First-principles data

r2SCAN+rVV10 predicts that the reaction Si-O + H2O → Si-OH + H-O of one molecule with one Si-O bond in amorphous SiO2 (densified) (at one 1.64 Å bond picked for a low product, with the attacked Si bonded to 4 O, and the leaving O to 2 Si at an angle of 123° to the bond, with the molecule beside it, before it reacts) (remark: the glass is a bond-switching model) has a r(Si_attacked–O_leaving) of 1.67 angstrom, a Si(attacked)–O(molecule) distance of 1.87 angstrom, a distance d(O–H) between the molecule's O and the H being transferred of 0.99 angstrom and a distance between the leaving O and the transferred H of 3.16 angstrom.